Computed values

* W2Rh5Pt in Amm2: DFT-r2SCAN resistivity times mean free path along worst axis 13.2 ×10⁻¹⁶ Ω m²
* Ag2PaS6Sc2 in C2/m: DFT-r2SCAN sizes of spin moments (with spin-orbit coupling, Pa) 0.70 μB
* AlPtRh in I4mm: DFT-r2SCAN volume 14.0 Å³/atom
* GeKNO in Pca2_1: DFT-HSE06 theoretical band gap 4.47 eV
* Ga4HfRu5 in P4/mmm: DFT-r2SCAN interband ε2 (0.5 eV) 54, interband ε2 (0.75 eV) 22, interband ε2 (1 eV) 12, interband ε2 (1.25 eV) 6.5, interband ε2 (1.5 eV) 6.1, interband ε2 (2 eV) 10
* Ba3LaTe6Y2 in C2/m: r2SCAN+rVV10 electrons per atom (filled shells, Ba 5p) 6.0, band centre from the Fermi level (filled shells, Ba 5p) -14.73 eV, electrons per atom (filled shells, La 5d) 2.2, electrons per atom (filled shells, La 4f) 0.2, band centre from the Fermi level (filled shells, La 4f) -2.54 eV, electrons per atom (filled shells, Y 4d) 2.1
* Ca2Ni4Sb3Sn in P-4m2: DFT-r2SCAN mean Bader charge (Ca) 1.42 e, mean Bader charge (Ni) -0.43 e, mean Bader charge (Sn) 0.07 e, mean Bader charge (Sb) -0.40 e
* BCaFe in P4/nmm: r2SCAN+rVV10 volume 17.6 Å³/atom
* Rh5Sc2Si in Pbam: DFT-r2SCAN nearest neighbours (Rh–Si) 2.48 Å, nearest neighbours (Sc–Rh) 2.65 Å
* C19H14N2O2 in P-1: r2SCAN+rVV10 energy above hull 234 meV/atom, cohesive energy 5.31 eV/atom, density 1.37 g/cm³
* La2Ni9Sc in R-3m: DFT-r2SCAN largest spin moment within a sphere 0.38 μB
* Al4CuMg in Cmcm: DFT-r2SCAN width of hyperbolic range 0.00 eV, mean interband ε2 from 800 to 2500 nm 69
* VWPd4 in P4/mmm: DFT-r2SCAN shear modulus 84.1 GPa, Young's modulus 221 GPa, Poisson ratio 0.31, density 12.3 g/cm³, hydrostatic bulk modulus 198 GPa, universal anisotropy index 0.93
* CrMo2Pd8 in C2/m: DFT-r2SCAN field gradient Vzz (Mo) 1.87 ×10²¹ V/m², field gradient's asymmetry (Mo) 0.46, quadrupole coupling size (Mo) 0.995 MHz, highest NQR line (Mo) 0.287 MHz, field gradient Vzz (Cr) -1.04 ×10²¹ V/m², field gradient's asymmetry (Cr) 0.96
* AlB2Fe6 in Immm: DFT-r2SCAN formation energy -0.15 eV/atom
* Ag4K2S3 in C2/m: DFT-r2SCAN elastic constant (C46) -1.0 GPa
* BrCeClH in P6_3mc: r2SCAN+rVV10 volume 23.2 Å³/atom
* Ba5Sb2 in C2/c: r2SCAN+rVV10 electrons per atom (filled shells, Ba 5p) 6.0, band centre from the valence band top (filled shells, Ba 5p) -14.53 eV, electrons per atom (filled shells, Sb 5s) 1.8, band centre from the valence band top (filled shells, Sb 5s) -8.85 eV, electrons per atom (filled shells, Sb 5p) 4.9, band centre from the valence band top (filled shells, Sb 5p) -2.10 eV
* Li7O6Pt in R3: DFT-r2SCAN theoretical whole band gap of the insulating spin 2.98 eV
* AuLa3N in Cmcm: r2SCAN+rVV10 colour CIELAB (L*) 75, colour CIELAB (a*) -2, colour CIELAB (b*) 12, colour CIELAB (C*) 12
* C13H17NOS in P-1: r2SCAN+rVV10 energy above hull 155 meV/atom, cohesive energy 4.68 eV/atom, density 1.33 g/cm³
* InRu5Si2Zr2 in P4/mbm: DFT-r2SCAN electrons per atom (filled shells, Zr 4d) 2.8, band centre from the Fermi level (filled shells, Zr 4d) -2.48 eV, electrons per atom (filled shells, Ru 4d) 7.5, band centre from the Fermi level (filled shells, Ru 4d) -2.48 eV, electrons per atom (filled shells, In 5s) 1.0, band centre from the Fermi level (filled shells, In 5s) -6.41 eV
* C11H10N4O in Aea2: r2SCAN+rVV10 electrons per atom (filled shells, N 2p) 3.6, band centre from the valence band top (filled shells, N 2p) -4.71 eV
* 2H-LiNbS2: DFT-r2SCAN gap slope with pressure 1.1 meV/GPa, theoretical gap slope with log volume -0.09 eV, hydrostatic bulk modulus 84.5 GPa
* InPoSn in R-3m: r2SCAN+rVV10 nearest neighbours (Sn–Sn) 2.79 Å, nearest neighbours (In–Sn) 2.80 Å, nearest neighbours (In–Po) 2.96 Å
* O6PtRb2Y2 in C2/m: DFT-r2SCAN energy above hull 67 meV/atom, cohesive energy 5.29 eV/atom, density 5.61 g/cm³, formation energy with spin-orbit coupling -2.345 eV/atom
* BaNiO8S2 in C2/m: DFT-HSE06 theoretical band gap 5.75 eV
* La4Sb2AsTe in P2/m: r2SCAN+rVV10 band centre from the Fermi level (filled shells, Sb 5p) -2.19 eV, electrons per atom (filled shells, As 4s) 1.5, band centre from the Fermi level (filled shells, As 4s) -10.40 eV, electrons per atom (filled shells, As 4p) 3.9, band centre from the Fermi level (filled shells, As 4p) -2.40 eV, electrons per atom (filled shells, Te 5s) 1.6
* AcPm2Te6Tl3 in C2/m: DFT-HSE06 (remark: 4f levels left out) theoretical band gap 1.19 eV
* Cu2Te3Zr in P2_1/m: r2SCAN+rVV10 sunlight absorbed by an opaque piece 63 %, daylight through a 10 nm film 34 %, width of hyperbolic range 0.00 eV, mean interband ε2 from 800 to 2500 nm 5.3
* Ra(H2S)(SH)2 in Pmc21: r2SCAN+rVV10 shifted to the HSE06 gap refractive index at 589 nm (along a) 1.95, refractive index at 589 nm (along b) 1.95, refractive index at 589 nm (along c) 1.85
* SrCaMnTiO6 in Pma2: r2SCAN+U electron effective mass 0.56 m_e